Simulation summary

amorphous Si3N4 with 4.3 NH2 and 4.3 NH per nm², reaction NH2* + iPrOH → OiPr* + NH3 (iPrOH = isopropanol), 1.16 nm² cell, gas at 10 Pa | transition-state theory on HSE06-D3(BJ)//r2SCAN+rVV10 (remark: r2SCAN+rVV10 missed its lab check on sticking probabilities; its edge-sharing tetrahedra may be unusually reactive; one patch of a glass that a learned potential made; the slab has a lower form; with estimated vibrations) | log10(r_net / s⁻¹) per site at 150 °C, competing reactions neglected: -9.4 | log10(r_net / s⁻¹) per site at 250 °C, competing reactions neglected: -7.8 | log10(r_net / s⁻¹) per site at 350 °C, competing reactions neglected: -6.7 | log10(r_net / s⁻¹) per site at 450 °C, competing reactions neglected: -5.8
amorphous SiO2 surface bearing 4.1 OH groups per nm², reaction O-[C5H15N2Si]* + Hf(NMe2)4 → O-Hf(NMe2)3* + [C5H15N2Si]NMe2 (Hf(NMe2)4 = tetrakis(dimethylamido)hafnium) at a full inhibitor layer of tris(dimethylamino)(methyl)silane (bound by SiMe(NMe2)3 + H* → SiC5H15N2* + C2H7N; 1.4 per nm²), less one molecule per cell,, 1.45 nm² cell, gas at 10 Pa | transition-state theory on HSE06-D3(BJ)//r2SCAN+rVV10 (remark: not checked against measurements; one patch of a glass that a learned potential made; the slab has a lower form; with estimated vibrations) | log10(r_net / s⁻¹) per site at 150 °C, competing reactions neglected: -14.1 | log10(r_net / s⁻¹) per site at 250 °C, competing reactions neglected: -12.4 | log10(r_net / s⁻¹) per site at 350 °C, competing reactions neglected: -11.2
amorphous Al2O3 surface bearing 7.2 OH groups per nm², reaction O-H* + SiH3Me → O-SiH2Me* + H2 (SiH3Me = methylsilane), 1.11 nm² cell, gas at 10 Pa | transition-state theory on r2SCAN+rVV10 (remark: this method missed its lab check on sticking probabilities; a higher saddle may lie on the way; includes a surface proton's move; one patch of a glass that a learned potential made; other bonds change too; the slab has a lower form) | log10(r_net / s⁻¹) per site at 150 °C, competing reactions neglected: -2.6 | log10(r_net / s⁻¹) per site at 250 °C, competing reactions neglected: -2.3 | log10(r_net / s⁻¹) per site at 350 °C, competing reactions neglected: -2.1 | log10(r_net / s⁻¹) per site at 450 °C, competing reactions neglected: -1.9
clean (110) facet of W, reaction MoOCl4 → MoOCl3* + Cl* at a full inhibitor layer of aniline (bound by aniline → C6H6N* + ½ H2; 2.0 per nm²), 1.48 nm² cell, gas at 10 Pa | transition-state theory on r2SCAN+rVV10 (remark: not checked against measurements; the product can fall back, so it assumes a further step that takes 1 s; with estimated vibrations) | log10(r_net / s⁻¹) per site at 250 °C, competing reactions neglected: -2.0 | log10(r_net / s⁻¹) per site at 400 °C, competing reactions neglected: -1.6 | log10(r_net / s⁻¹) per site at 550 °C, competing reactions neglected: -1.3
clean (0001) facet of Ru, reaction Ta(NtBu)(NMe2)3 → Ta(NtBu)(NMe2)2* + NMe2* (Ta(NtBu)(NMe2)3 = (tert-butylimido)tris(dimethylamido)tantalum) at a full inhibitor layer of (dimethylamino)trimethylsilane (bound by SiMe3(NMe2) → SiC5H14N* + ½ H2; 1.9 per nm²), 1.57 nm² cell, gas at 10 Pa | transition-state theory on optB88-vdW//r2SCAN+rVV10 (remark: not checked against measurements; from a constrained structure, not a true saddle; the inhibitors move aside, over an unknown barrier; the product can fall back, so it assumes a further step that takes 1 s; with estimated vibrations) | log10(r_net / s⁻¹) per site at 150 °C, competing reactions neglected: -31.8 | log10(r_net / s⁻¹) per site at 250 °C, competing reactions neglected: -29.3 | log10(r_net / s⁻¹) per site at 350 °C, competing reactions neglected: -27.6
amorphous HfO2 surface bearing 6.7 OH groups per nm², reaction O-H* + Hf(MeCp)2Me(OMe) → O-Hf(MeCp)2(OMe)* + CH4 (Hf(MeCp)2Me(OMe) = methoxo(methyl)bis(methylcyclopentadienyl)hafnium), 1.19 nm² cell, gas at 10 Pa | transition-state theory on optB88-vdW//r2SCAN+rVV10 (remark: r2SCAN+rVV10 missed its lab check on sticking probabilities; a lower path may exist; one patch of a glass that a learned potential made; with estimated vibrations) | log10(r_net / s⁻¹) per site at 150 °C, competing reactions neglected: -0.9 | log10(r_net / s⁻¹) per site at 250 °C, competing reactions neglected: 1.1 | log10(r_net / s⁻¹) per site at 350 °C, competing reactions neglected: 0.6 | log10(r_net / s⁻¹) per site at 450 °C, competing reactions neglected: -0.2